Calculated properties

amorphous SiO<sub>2</sub> with a surface OH density of 4.1 nm⁻², band of the umbrella of CH3 bonded to Si (2 modes per cell) at the reacting site after the step O-H* + O-SiMe2(NMe2)* → (O)2SiMe2* + HNMe2 (earlier: SiMe2(NMe2)2 binds at O-H and loses NMe2 as HNMe2), 1.5 nm² cell; GGA-PBEsol (remark: not checked against measurements; one small patch, and a learned potential made the glass; the product may have lower forms; rough, from few k-points); per-cell infrared absorption intensity summed over x and y in the surface plane: 67 km/mol
otherwise H-covered Si(110), band of the symmetric B-H stretch of BH2 bonded to Si (one mode per cell) at the reacting site after the step BH3(g) → BH2* + H* (at two bonded surface atoms (bare Si and bare Si)), 1.3 nm² cell; GGA-PBEsol (remark: not checked against measurements; the product may have lower forms; rough, from few k-points); per-cell infrared absorption intensity summed over x and y in the surface plane: 38 km/mol